DFT results

1. Ru(cyclo[C(C(CH3)2)CHCHC(CH3)CHCH])(chd) adsorbed on Ru(0001), chd: 1,3-cyclohexadiene: r2SCAN+rVV10//rev-vdW-DF2 (remark: the same calculation in rev-vdW-DF2 missed its lab check; a bond is so stretched that an adsorbate may be little more than its pieces; some starts fell apart, so it may be short-lived) reaction energy of formation from solid ruthenium, gaseous CH₄ and gaseous H₂ 13.78 eV
2. cyclo[CH(Si)CHCHCHCH] adsorbate on the Si-terminated PtSi(011) facet (axes b < a < c): optB88-vdW//rev-vdW-DF2 (remark: the same calculation in rev-vdW-DF2 missed its lab check) formation energy (gas-phase references: SiH₄, CH₄, H₂) 4.67 eV
3. V_O–H complex with a single H in a-InGaZnO₄ (quenched at 270 K/ps), averaged over 3 sites coordinated by 2 In and 2 Zn, EF at the CBM, referenced to ½O₂ and ½H₂: HSE06 (remark: a learned potential made the glass; not checked against measurements; some of its traps are shallow in r2SCAN, and may ionise in a larger cell) formation energy of the defect in the -1 charge state 4.35 eV
4. atomic O adsorbed on Ni/Si-terminated NiSi(111) precovered with 10.4 O per nm², lateral cell area: 1.16 nm²: r2SCAN+rVV10//rev-vdW-DF2 (remark: the same calculation in rev-vdW-DF2 missed its lab check on clean surfaces; the surface itself rearranges; the layer rearranges into a lower form than its reference; the layer has a lower arrangement that the search missed; the search may have missed a lower arrangement of the layer; may include a further rebuilding of the surface) formation energy referenced to gas-phase H₂O and H₂ -1.66 eV, adsorption energy penalty vs. the clean surface (positive = weaker binding) -0.24 eV
5. CH3C(O)CHC(CH2)O adsorbed on Rh(111) precovered with 23.5 B per nm², 1.57 nm² cell: r2SCAN+rVV10//rev-vdW-DF2 (remark: the same calculation in rev-vdW-DF2 missed its lab check on clean surfaces; the surface itself rearranges; the layer has a lower arrangement that the search missed; the search may have missed a lower arrangement of the layer; the slab's lower magnetic state isn't used) formation energy (gas-phase references: CH₄, H₂O, H₂) 2.84 eV
6. substitutional N at the O site in a-InGaZnO with In:Ga:Zn = 2:2:1, parent site O, CN = 3: Ga 1.89 Å, In 2.08 Å, In 2.09 Å, Fermi level: CBM, references: ½N₂, ½O₂: HSE06 (remark: a learned potential made the glass; not checked against measurements, and a related check on crystals missed; a single hole may be bound too weakly; one site in one model) formation energy of the defect in the 0 charge state 4.54 eV
7. Mo adatom on Mo(111) (bcc), ideal unreconstructed surface, larger cell, N_sites = 135: PBEsol (remark: not checked against measurements; this ideal face wouldn't be stable in equilibrium) E_form vs. bulk 0.22 eV
8. Ru(acac)(CO)2 adsorbed on Al-terminated RuAl(100), acac: acetylacetonate: optB88-vdW//rev-vdW-DF2 (remark: the same calculation in rev-vdW-DF2 missed its lab check) E_form using solid Ru and CH₄, H₂O and H₂ gases as references 4.91 eV
9. CH-precovered Ir(111) (3.9 CH per nm²) with adsorbed HCO, lateral cell area: 1.03 nm²: rev-vdW-DF2 (remark: this method missed its lab check on clean surfaces) formation energy (gas-phase references: CH₄, H₂O, H₂) 1.35 eV, adsorption energy penalty vs. the clean surface (positive = weaker binding) 0.21 eV
10. SiFI/TiSi₂(021) adsorption system (C49 phase, Si outermost layer, axes ordered a < c < b): r2SCAN+rVV10//rev-vdW-DF2 (remark: the same calculation in rev-vdW-DF2 missed its lab check) formation energy referenced to gas-phase HF, SiH₄, HI and H₂ -2.88 eV
11. Ni(Me-amd) adsorbed on Al/Ni-terminated NiAl(110), Me-amd: N,N'-dimethylacetamidinate: rev-vdW-DF2 (remark: this method missed its lab check) E_form using solid Ni and CH₄, NH₃ and H₂ gases as references 3.91 eV
12. nitrogen substituting for oxygen in amorphous gallium zinc oxide with Ga:Zn = 1:2, relative to half a molecule each of N₂ and O₂, electron chemical potential at the CBM, O site with original nearest neighbours Ga at 1.86, 1.87 Å and Zn at 2.00 Å: r2SCAN (remark: a learned potential made the glass; not checked against measurements, and a related check on crystals missed; one site in one model) formation energy of the defect in the +1 charge state 5.47 eV, formation energy of the defect in the -1 charge state 3.50 eV